r2SCAN+rVV10 predicts that monoclinic Sn2(PO4)Cl (P21) (metal: Na, role: cathode) has an average potential for sodium uptake down to 1.5 V of 2.10 V, a gravimetric Na capacity (1.5 V lower cut-off) of 291 mAh/g and a volume expansion on discharge to 1.5 V vs. Na metal of 46 %.